Simulation summary

[r2SCAN] zirconia/largely disordered CaRu interface, interfacial oxygen 7 nm⁻² (remark: a learned potential made the glass; this method failed its lab check): gate electrode EWF = 3.436 eV
[r2SCAN] silica/iron interface (remark: a learned potential made the glass): gate electrode EWF = 4.164 eV, separated-electrode WF = 3.963 eV
[r2SCAN] zirconia/largely disordered AlHf interface (remark: a learned potential made the glass; this method failed its lab check): gate electrode EWF = 3.635 eV
[r2SCAN] hafnium oxide/Bi3Ba interface (remark: a learned potential made the glass; this method failed a lab check: effective work function on HfO₂): gate electrode EWF = 3.541 eV
[r2SCAN] hafnium oxide/crystalline TiWN2 interface, interfacial oxygen 7 nm⁻² (remark: a learned potential made the glass; this method failed its lab check): gate electrode EWF = 5.233 eV
[r2SCAN] largely disordered AlCd on amorphous HfO2 (remark: a learned potential made the glass; this method failed its lab check): gate electrode EWF = 3.657 eV
[r2SCAN] zirconia/crystalline NbPd interface, interfacial oxygen 2 nm⁻² (remark: a learned potential made the glass; this method failed its lab check): gate electrode EWF = 3.994 eV
[r2SCAN] alumina/crystalline Nb3Os interface (remark: a learned potential made the glass; this method failed its lab check): gate electrode EWF = 3.740 eV
[r2SCAN] alumina/crystalline MoTaN2 interface, interfacial oxygen 2 nm⁻² (remark: a learned potential made the glass; this method failed its lab check): gate electrode EWF = 4.045 eV
[r2SCAN] alumina/FeZn interface (remark: a learned potential made the glass; this method failed a lab check: effective work function on HfO₂): gate electrode EWF = 3.804 eV
[r2SCAN] Zr3Nb on amorphous SiO2 (remark: a learned potential made the glass): gate electrode EWF = 3.613 eV, separated-electrode WF = 3.349 eV, rigid work of separation = 3.108 J m⁻²
[r2SCAN] AuPb on amorphous HfSiO4 (remark: a learned potential made the glass; this method failed a lab check: effective work function on HfO₂): gate electrode EWF = 4.267 eV